Computed values

vacuum-separated ZrO<sub>2</sub> (-111) slab containing 6 cation layers and constructed from the monoclinic structure (space group P21/c), clean, co-doped with 1 Nb_Zr + 1 N_O per 44 Å² cell in the outermost cation layer
functional: PBEsol on r2SCAN+rVV10 geometries
remark: not checked against measurements
solution energy (taking up monoclinic NbON and giving off monoclinic ZrO2): 0.111 eV per Nb
change on doping in the vacuum-level step (face near the dopants minus far face): -0.13 eV